[r²SCAN] Ni2 P4 Sr1 (Fddd, #70): reflectivity for light of wavelength 450 nm = 40 %, reflectivity for light of wavelength 550 nm = 40 %, reflectivity for light of wavelength 633 nm = 40 %, reflectivity for light of wavelength 650 nm = 40 %
[r²SCAN] B2 Hf2 Ti1 (Immm, #71): mean net atomic charge of Hf from Bader analysis = 1.25 e, mean net atomic charge of Ti from Bader analysis = 0.86 e, mean net atomic charge of B from Bader analysis = -1.68 e
[r2SCAN+U+rVV10] Br6 K1 Ti1 Tl2 (P-1, #2): energy above the convex hull = 19 meV per atom, mass per unit volume = 4.88 g/cm³, SOC-corrected formation energy = -1.299 eV/atom
[r2SCAN+rVV10] Cl8 Cu2 Hf1 Rb1 (P-1, #2): m_e* at 2° from b = 5.8 m_e, effective mass of electrons at an angle of 12° to [10−1] = 42 m_e
[r²SCAN] Co2 In5 Y4 (P2/m, #10): magnetic moment on the cobalt atom = 1.44 μ_B
[r2SCAN+rVV10] Cs1 Cu1 Se3 Zr1 (Cmcm, #63): hole effective mass along a = 0.22 m_e, hole effective mass along [001] = 0.61 m_e, m*_h,b = 9.1 m_e
[r²SCAN] Al1 Au2 Nb1 (P4/mmm, #123): lightness (L*) = 76, a* coordinate in CIELAB color space = 0.00, b* value = -6, metric chroma C*_ab = 6
[r2SCAN+rVV10] Ho5 Sb3 (P6_3/mcm, #193): mean net atomic charge of Ho from Bader analysis = 1.16 e, mean net atomic charge of Sb from Bader analysis = -1.94 e
[r²SCAN] Fe1 Pt4 (I4/m, #87): 3d-projected local density of states at the Fermi level per eV per iron atom = 1.05, 5d-projected local density of states at the Fermi level per eV per platinum atom = 0.86
[r²SCAN] ThCr2Si2-type PrNi2As2: resistivity × MFP, worst axis = 16.8 ×10⁻¹⁶ Ω m²
[r²SCAN] Al9 Pt2 Sr3 (Immm, #71): resistivity × MFP, worst axis = 38.1 ×10⁻¹⁶ Ω m²
[r²SCAN] Bi2 Ti3 Zr2 (C2/m, #12): size of the spin moment per titanium atom with spin-orbit interaction included = 1.04 μ_B
[r²SCAN] Y2NiRh (P21/m): lightness (L*) = 81, a* coordinate in CIELAB color space = 0.00, b* value = 3, metric chroma C*_ab = 3
[r2SCAN+rVV10] Er1 Nd1 Se3 (Cmcm, #63): V/N = 26.1 Å³/atom
[r²SCAN] Mg5Pt3 (C2/m): distance between the nearest magnesium and platinum atoms = 2.67 Å
[r²SCAN] Ta2O2(SO4)3 (Pna21): electron density-of-states effective mass = 15 m_e, effective conduction band density of states (300 K) = 1.5e+21 cm⁻³, energy separation to the next conduction band = 0.00 eV, m_h = 33 m_e, hole DOS mass m_dh = 18 m_e, VB effective density of states at 300 K = 2e+21 cm⁻³
[r²SCAN] Fe1 Mn3 Ti2 (P6_3/mmc, #194): mean Bader basin volume V_Bader of Ti = 10.7 Å^3, mean Bader basin volume V_Bader of Mn = 14.2 Å^3, mean Bader basin volume V_Bader of Fe = 15.0 Å^3
[r2SCAN+rVV10] Cr1 F2 S6 (C2/m, #12): slope of E_g versus pressure = -89.6 meV/GPa, calculated band gap volume deformation potential = 2.51 eV, calculated V(∂E_g^dir/∂V) = 2.11 eV, logarithmic derivative of the magnetic moment with respect to volume = 0.06, bulk modulus under hydrostatic loading = 28.0 GPa
[HSE06] Mn1 Rb2 Se2 (Ibam, #72): calculated energy band gap = 3.13 eV
[r²SCAN] Ti4VBi2 (I4/mcm): mean net atomic charge of Ti from Bader analysis = 0.97 e, mean net atomic charge of V from Bader analysis = -1.44 e, mean net atomic charge of Bi from Bader analysis = -1.21 e
[r²SCAN] Ba6 Pt2 Rh1 (Pnnm, #58): mean net atomic charge of Ba from Bader analysis = 0.90 e, mean net atomic charge of Rh from Bader analysis = -1.86 e, mean net atomic charge of Pt from Bader analysis = -1.77 e
[r²SCAN] Hf2Al3 (P4/m): mean net atomic charge of Hf from Bader analysis = 0.69 e, mean net atomic charge of Al from Bader analysis = -0.46 e
[r²SCAN] CsCu(BF4)2 (R-3): ΔH_f = -2.81 eV/atom
[HSE06] Ce1 F5 Li1 (I4_1/a, #88): calculated smallest valence-to-conduction band separation at the same k-point = 4.51 eV, bandgap calculated with spin–orbit coupling (SOC) = 4.33 eV, calculated E_g^dir (with SOC) = 4.33 eV